{"formula": "tetragonal Cu₂CdSiSe₄", "sg": "I4̄", "case": "-1.2% isotropic strain within the (001) plane", "xc": "PET-OMAD-S (machine-learned potential)", "volume per atom [Å^3/atom]": 21.8}
{"formula": "tetragonal MgO (magnesium oxide)", "sg": "P4₂/mnm", "xc": "HSE", "theoretical E_gap [eV]": 5.12, "expt.": "MgO (Fm-3m): band gap 7.7 eV (direct, optical)"}